Computed values

crystal & symmetry & method & Hill-averaged shear modulus G$_H$ [GPa] & aggregate Young's modulus Y (VRH) [GPa] & elastic stiffness constant C$_{11}$ [GPa] & elastic stiffness constant C$_{12}$ [GPa] & elastic stiffness constant C$_{44}$ [GPa] \\
\hline
InN & F-43m & LAK & 47.71 & 127.0 & 158.2 & 108.4 & 73.55 \\